Within PBEsol on HSE06 geometries, Ca on Ga's site next to Ge on Ga's site in wurtzite GaN (P63mc) (charge +1, spin 1/2, about C1 symmetry, nucleus: Ga with 4 N at 1.92 to 1.98 Å, 1.98 Å from the atom with the most spin) (remark: the isotropic part lacks core polarization) is found to have an isotropic hyperfine parameter a(⁶⁹Ga) of -54.0 MHz and an anisotropic part (A∥ − a_iso)/2 of the ⁶⁹Ga hyperfine interaction of -2.05 MHz.
A Ca–Cl defect pair (Ca_Ga–Cl_O) in β-gallium sesquioxide (C2/m) (charge +2, spin 1, on the Ga site with 4 O at a mean 1.84 Å and the O site with 3 Ga at a mean 1.91 Å, about C1 symmetry, nucleus: Ga with 6 O at 1.90 to 2.20 Å, 2.0 Å from the atom with the most spin) was studied in PBEsol on HSE06 geometries (remark: the isotropic part lacks core polarization), where its isotropic hyperfine parameter a(⁶⁹Ga) equals -25.0 MHz and its anisotropic part (A∥ − a_iso)/2 of the ⁶⁹Ga hyperfine interaction equals -0.34 MHz.